Calculations on the reaction [C5H7O2]* + HfCp2Cl2 → Cl* + [C5H7O2]Hf(C5H5)2Cl* (HfCp2Cl2 = dichlorobis(cyclopentadienyl)hafnium) at a full inhibitor layer of acetylacetone (enol) (bound by Hacac → C5H7O2* + ½ H2; 2.7 per nm²) on clean (111) surface of copper (1.48 nm² of surface per supercell) with r2SCAN+rVV10 (remark: an unconfirmed saddle) yield a Bader net atomic charge of the reacting Cu at the saddle point of 0.07 e, a Bader net atomic charge of the reacting O at the saddle point of -1.25 e, a Bader net atomic charge of the reacting Hf at the saddle point of 2.28 e and a Bader net atomic charge of the reacting Cl at the saddle point of -0.66 e.